DFT results

crystal, space group, case, functional, remark, result
La2Pd3TiSn4, "C222, no. 21", "Bi(Sn) (site 2 of 3), 1/12 substitution", SevenNet-0 (machine-learned potential), -, substitutional energy 0.4 eV
W2SSe3, Pmm2, "As substituting for Se (site 1 of 3), 1 in 12", r2SCAN+D3(BJ), "doubtful: the moment doesn't fit the electron count, so bands are partly filled on this k-mesh", total spin magnetic moment of the cell 0.679 μB; max. atomic spin moment m_s 0.093 μB
LaYAgZn, "F-43m, no. 216", -, DFT (r2SCAN), -, enthalpy of formation -0.3 eV per atom
Sr2HfPbO6, "P2_1/c, no. 14", "(0 1 0) surface plane, 11.8 Å thick", hybrid DFT (HSE06), -, surface energy 1.1 J m-2